{"formula": "Al2PCl2Br", "sg": "P2/m", "case": "+1.5% shear strain between [001] and [010]", "xc": "PBE+D3(BJ)", "mean nearest-neighbor separation [Å]": 2.263, "d_min(Cl–first shell) [Å]": 2.119, "maximum first-shell Cl–neighbour separation r_max [Å]": 2.297}
{"formula": "ScTaO4", "sg": "Pc", "xc": "DFT-PBE", "calculated smallest valence-to-conduction band gap at the same k-point [eV]": 3.108}